Calculated properties

TaMo2 in P4/mmm, (110) surface, 4.5 Å film; LDA (VWN) (remark: doubtful: it includes the strain energy of another functional's geometry); specific surface energy 3.15 J/m²